Computed values

PBEsol predicts that the (100) surface of TaMo2B2 in P4/mbm (9.1 Å film) has an average DOS within approximately ±0.2 eV of the Fermi level of 0.568 states/eV per atom. r2SCAN-L gives Mo3GeSi5 in Imm2 an average DOS within approximately ±0.2 eV of the Fermi level of 0.081 states/eV per atom.